Br6In2Pb (space group R3) by r2SCAN+rVV10 -> mean Bader charge (Pb) 1.23 e, mean Bader charge (In) 1.14 e, mean Bader charge (Br) -0.58 e